Sc5SiSe3S (space group Cm); AM05 (remark: doubtful: it includes the strain energy of another functional's geometry); enthalpy of mixing ΔH$_{mix}$ from the I4/m end members Sc$_{5}$SiSe$_{4}$ and Sc$_{5}$SiS$_{4}$ 6.128 meV per atom